Computed values

Compound & Space group & Functional & Result \\
\hline
CaPd₁₂B₄ & Im-3, cubic & r2SCAN meta-GGA & Drude plasma energy ħΩ_p 2.85 eV; Fermi velocity v_F (rms) 3.79 ×10⁵ m/s; ρ_0 × λ 25.0 ×10⁻¹⁶ Ω m² \\
Ca2Pt4Zn3 & Cmce & r2SCAN meta-GGA & imaginary part of the interband dielectric function at 3 eV 11; imaginary part of the interband dielectric function at 5 eV 5.2 \\
Y₂NbPt₃Si₄ & P-4m2, tetragonal & r2SCAN meta-GGA & theoretical SOC-corrected band gap 0.00 eV \\
Ni7SbP2 & I4/mmm & r2SCAN meta-GGA & theoretical SOC-corrected band gap 0.00 eV \\
VFe₂Ir & P4/mmm, tetragonal & r2SCAN meta-GGA & Drude plasma energy ħΩ_p 4.85 eV; Fermi velocity v_F (rms) 4.20 ×10⁵ m/s; ρ_0 × λ 9.59 ×10⁻¹⁶ Ω m²; lowest plasma frequency ω_p 4.78 eV; largest intraband plasma frequency 5.00 eV; ρλ along the most favorable axis 9.42 ×10⁻¹⁶ Ω m² \\
Sr2YbReO6 & Fm-3m & r2SCAN meta-GGA & formation energy per atom -2.79 eV atom⁻¹ \\
V₆CrFe₂ & P-3m1, trigonal & r2SCAN meta-GGA & optical reflectivity R at 450 nm 57 %; optical reflectivity R at 550 nm 57 %; optical reflectivity R at 633 nm 60 %; optical reflectivity R at 650 nm 60 % \\
dichromium phosphide & P-62m, hexagonal & r2SCAN meta-GGA & Drude plasma energy ħΩ_p 3.03 eV; Fermi velocity v_F (rms) 2.85 ×10⁵ m/s; ρ_0 × λ 18.2 ×10⁻¹⁶ Ω m²; lowest plasma frequency ω_p 1.75 eV; largest intraband plasma frequency 4.62 eV; ρλ along the most favorable axis 9.02 ×10⁻¹⁶ Ω m² \\